Compound	System	Theory	Remark	Thermodynamically stable charge state for all Fermi levels in the gap of amorphous HfO2 [e]
V_O–F complex near the a-HfO2/a-Al2O3 interface	within non-crystalline Al2O3, 1.9 Å from interface no. 1	HISS	one site in one model; shallow levels aren't counted	1